Y2Ni2Al (Immm)
functional: SevenNet-l3i5 (machine-learned potential)
wavenumber of the lowest-lying optical phonon at the Brillouin zone centre (negative if imaginary): 106.8 cm⁻¹

CaSnO3 (Cmcm)
functional: r2SCAN
wavenumber of the lowest-lying optical phonon at the Brillouin zone centre (negative if imaginary): 90.14 cm⁻¹
average high-frequency dielectric constant: 3.917
mean long-wavelength refractive index: 1.979

trigonal LiTiTe2 (P-3m1, #164), keeping the LiScTe2 lattice
functional: GAM
remark: without LO-TO splitting
ω_max(Γ): 214 cm⁻¹

trigonal TaW3C2N2 (P3m1, #156)
functional: r2SCAN
volume: 10.5 Å^3/atom

monoclinic MgCdZnS3 (Cm, #8)
functional: r2SCAN
highest zone-center phonon frequency of the computed cell: 351.5 cm⁻¹

GaBP2 (P-4m2), +1.6% uniaxial strain along [100]
functional: PBEsol+D3
calculated Eg^dir: 0.591 eV

PbCdSn2S4 (P2/m)
functional: LDA
bulk modulus K: 69 GPa

VCu2Pd (I4/mmm)
functional: PBEsol
volume: 12.5 Å^3/atom